DFT results

At the DFT-r2SCAN level, Y<sub>6</sub>Si<sub>2</sub>Se<sub>3</sub>S (C2/m, no. 12) shows a lightness in the CIE L*a*b* color space of 63, a CIELAB red-green coordinate a* of 1, a CIE b* of 4 and a CIELAB chroma C* of 4.
At the DFT-r2SCAN level, Sr2Cu3ZnGa4 (P-4m2) shows a lightness in the CIE L*a*b* color space of 86, a CIELAB red-green coordinate a* of 0.00, a CIE b* of 5 and a CIELAB chroma C* of 5.
According to r²SCAN+rVV10, La<sub>4</sub>SrP<sub>5</sub> (Immm, no. 71) has a lightness in the CIE L*a*b* color space of 59, a CIELAB red-green coordinate a* of -1, a CIE b* of 1 and a CIELAB chroma C* of 1.
At the DFT-r2SCAN level, Ir<sub>4</sub>Sc<sub>4</sub>Y<sub>5</sub> (I4/m, no. 87) shows a lightness in the CIE L*a*b* color space of 73, a CIELAB red-green coordinate a* of 5, a CIE b* of -3 and a CIELAB chroma C* of 6.
At the DFT-r2SCAN level, NiPtZnIn (F-43m) shows a lightness in the CIE L*a*b* color space of 76, a CIELAB red-green coordinate a* of -9, a CIE b* of 2 and a CIELAB chroma C* of 9.
At the DFT-r2SCAN level, GaY<sub>8</sub>As<sub>3</sub>Se<sub>4</sub> (R-3m, no. 166) shows a lightness in the CIE L*a*b* color space of 56, a CIELAB red-green coordinate a* of 4, a CIE b* of -11 and a CIELAB chroma C* of 11.
At the DFT-r2SCAN level, Hf<sub>2</sub>CS MAX phase shows a lightness in the CIE L*a*b* color space of 74, a CIELAB red-green coordinate a* of 4, a CIE b* of 6 and a CIELAB chroma C* of 7.
According to DFT-r2SCAN, GaTi<sub>6</sub>Sb<sub>2</sub> (P-62m, no. 189) has a lightness in the CIE L*a*b* color space of 74, a CIELAB red-green coordinate a* of 5, a CIE b* of -4 and a CIELAB chroma C* of 7.
According to r²SCAN+rVV10, ordered Ba<sub>0.5</sub>Sr<sub>0.5</sub>Sb (Cm, no. 8) has a lightness in the CIE L*a*b* color space of 65, a CIELAB red-green coordinate a* of -1, a CIE b* of -2 and a CIELAB chroma C* of 3.
At the DFT-r2SCAN level, ZnPdCa (P-62m, no. 189) shows a lightness in the CIE L*a*b* color space of 86, a CIELAB red-green coordinate a* of 0.00, a CIE b* of 14 and a CIELAB chroma C* of 14.
According to DFT-r2SCAN, YLaCa<sub>2</sub>S<sub>4</sub> (P2/m, no. 10) has a lightness in the CIE L*a*b* color space of 40, a CIELAB red-green coordinate a* of 10, a CIE b* of 12 and a CIELAB chroma C* of 16.
At the DFT-r2SCAN level, PdNi<sub>2</sub>Ti (P4/mmm, no. 123) shows a lightness in the CIE L*a*b* color space of 85, a CIELAB red-green coordinate a* of -1, a CIE b* of -1 and a CIELAB chroma C* of 2.
At the r²SCAN+rVV10 level, SnCaSe<sub>2</sub> (P4/mmm, no. 123) shows a lightness in the CIE L*a*b* color space of 75, a CIELAB red-green coordinate a* of -3, a CIE b* of 2 and a CIELAB chroma C* of 4.
According to DFT-r2SCAN, Rh10GeAs4 (R-3m) has a lightness in the CIE L*a*b* color space of 76, a CIELAB red-green coordinate a* of -7, a CIE b* of 8 and a CIELAB chroma C* of 11.
At the DFT-r2SCAN level, AlIrTh (P-62m, no. 189) shows a lightness in the CIE L*a*b* color space of 76, a CIELAB red-green coordinate a* of 2, a CIE b* of 2 and a CIELAB chroma C* of 3.
At the DFT-r2SCAN level, SnGaY<sub>2</sub>Ge (Pmmn, no. 59) shows a lightness in the CIE L*a*b* color space of 78, a CIELAB red-green coordinate a* of 1, a CIE b* of 3 and a CIELAB chroma C* of 3.